Calculated properties

Compound; Space group; Case; Functional; Remark; Result
TiB₂; P6/mmm; AlB₂ prototype, fully relaxed shear in the (101̄0)[1̄21̄0] slip system; GGA-PBEsol; -; "shear component of the Cauchy stress at an imposed shear strain of 21% 56.3 GPa; shear component of the Cauchy stress at an imposed shear strain of 24.5% 62.5 GPa; shear component of the Cauchy stress at an imposed shear strain of 28% 67.0 GPa; shear component of the Cauchy stress at an imposed shear strain of 31.5% 69.5 GPa; shear component of the Cauchy stress at an imposed shear strain of 33.2% 69.0 GPa; shear component of the Cauchy stress at an imposed shear strain of 34.1% 64.9 GPa"
adsorption structure of Si₂Cl₆ on bare, non-hydroxylated m-HfO₂(001); -; coverage 0.95 per nm², reacted: split into Si2Cl4 (on O) and 2 × Cl (on Hf), 2 Si-Cl bonds opened; RPBE-D3//r2SCAN+rVV10; "not checked against measurements; the surface is metastable, as it has a lower form; other products may be lower"; E_ads for reactive adsorption from the gas phase (negative if exothermic) -3.76 eV